First-principles data

formula; symmetry; case; functional; remark; result
ScAg₂O₄; I4₁/a, No. 88; (001) in-plane biaxial strain of +1%; DFT-r2SCAN; -; "ΔE vs. the undeformed cell 1.725 meV atom⁻¹; avg. in-plane stress (+ = tension) 2.667 GPa"
TiAl7; Fm-3m; -; PET-OMat-S (machine-learned potential); -; "Hill shear modulus 40.86 GPa; Young's modulus E in the Hill approximation 106.8 GPa; second-order elastic constant C11 140.1 GPa; second-order elastic constant C12 67.93 GPa; second-order elastic constant C44 44.40 GPa; Poisson's ratio (Hill) 0.306"
ordered Zn₀.₅Hg₀.₅Se₀.₂₅Te₀.₇₅; Cm, No. 8; -; HLE16; -; calculated Eg^dir 0.334 eV
CoPdNi; Imm2; +1.6% biaxial strain in the (001) plane; DFT-r2SCAN; -; "electronic density of states near the Fermi level (within about 0.2 eV) 0.739 states/eV per atom; average Fermi velocity 3.881 10⁵ m/s; spin polarisation in the vicinity of the Fermi level -64.96 %; largest atomic spin magnetic moment 2.125 Bohr magnetons; ΔE vs. the undeformed cell 6.119 meV atom⁻¹; avg. in-plane stress (+ = tension) 4.927 GPa"
PdIn₅; P4/mmm, No. 123; +1.5% axial strain in the [110] direction; DFT-HSE06; -; calculated electronic band gap 0.00 eV
Ge₅Si₂; R3m, No. 160; P = 6 GPa; LAK; -; harmonic average of the effective mass of holes over crystal directions 0.155 m0
CoPtAgAl₃; I4/mmm, No. 139; -; PET-OMat-S (machine-learned potential); -; "Hill shear modulus 35.51 GPa; Young's modulus E in the Hill approximation 97.33 GPa; second-order elastic constant C11 199.8 GPa; second-order elastic constant C12 66.32 GPa; second-order elastic constant C13 114.3 GPa; second-order elastic constant C33 138.5 GPa"
FeCo₂Sn; P4/mmm, No. 123; -; SevenNet-0 (machine-learned potential); doubtful: it relaxed to a cell whose proportions differ from the given one's by over 8%; formation energy per atom 0.01 eV atom⁻¹
MgSn2Cl6; C2/m; -; DFT-r2SCAN; -; "relative permittivity εr (electronic contribution, averaged over directions) 3.740; isotropically averaged refractive index n(λ → ∞) 1.934"
BeZnSe2; Cm; -; DFT-PBEsol; -; mean atomic volume 19.5 Å³/atom
Ti₃MoN₄; R3̄m, No. 166; (0001) in-plane biaxial strain of +2%; DFT-r2SCAN; -; "lattice parameter a 3.055 Å; unit-cell edge length c 29.32 Å; density 6.216 g/cm3; mean nearest-neighbour distance 2.132 Å; shortest Ti nearest-neighbour distance 2.115 Å; longest Ti bond length in the first coordination shell 2.145 Å"
sodium hexafluoroiridate(IV); P3̄1m, No. 162; (0001) in-plane biaxial strain of +1%; DFT-PBEsol; -; net magnetic moment μ 0.11 μB/atom
Hf₄Ta₄MnRu₇; P4̄3m, No. 215; -; SevenNet-l3i5 (machine-learned potential); -; mean atomic volume 16.4 Å³/atom
NiGaSe₂; P4̄m2, No. 115; P = 6 GPa; PBEsol+DMFT; -; "maximum long-time d-shell magnetic moment in the paramagnetic phase 0.631 Bohr magnetons; maximum equal-time d-shell moment 1.025 Bohr magnetons; quasiparticle mass enhancement 1/Z 3.649"
Sc₆Mn₃AlGa₂C₃; C2/m, No. 12; -0.8% axial strain in the [100] direction; DFT-r2SCAN; -; "lattice parameter a 9.695 Å; lattice parameter b 6.433 Å; unit-cell edge length c 7.401 Å; density 4.666 g/cm3; mean nearest-neighbour distance 2.220 Å; shortest C nearest-neighbour distance 1.838 Å"
Be₂CuGaTe₄; I4̄2m, No. 121; -; DFT-r2SCAN; -; "harmonic average of the effective mass of holes over crystal directions 0.271 m0; Hill shear modulus 34.07 GPa; Young's modulus E in the Hill approximation 85.25 GPa; second-order elastic constant C11 89.25 GPa; second-order elastic constant C12 41.67 GPa"
PdIr₂Si₂; P3̄m1, No. 164; -; TM; -; formation energy per atom -0.58 eV atom⁻¹
Cu₃Bi; Pmmn, No. 59; in the Cu₃Sn lattice; DFT-PBEsol; -; electronic density of states near the Fermi level (within about 0.2 eV) 0.291 states/eV per atom
MoReS₄; -; free-standing 2D crystal; DFT-PBEsol; -; electronic density of states near the Fermi level (within about 0.2 eV) 0.497 states/eV per atom
PuNi₅; P6/mmm, No. 191; (0001) in-plane biaxial strain of +0.5%; DFT-PBEsol; doubtful; "electronic density of states near the Fermi level (within about 0.2 eV) 2.213 states/eV per atom; spin polarisation in the vicinity of the Fermi level 81.42 %; largest atomic spin magnetic moment 4.484 Bohr magnetons; ΔE vs. the undeformed cell 0.683 meV atom⁻¹"
C2H6N4Se2; P21/c; +1.5% biaxial strain in the (001) plane; DD-RSH-CAM; -; calculated Eg^dir 3.011 eV
URhGa5; P4/mmm; +2.4% uniaxial strain along [100], other dimensions held; DFT-PBEsol; -; minimum optical phonon frequency ω_min at the Γ point (imaginary modes negative) 96.11 1/cm
B₂AsBi; R3m, No. 160; -; PET-MAD-S 1.6 (machine-learned potential); -; compression modulus 102 GPa
Rb5CuBiAs; R3m; -; DFT-PBEsol; -; formation energy per atom -0.27 eV atom⁻¹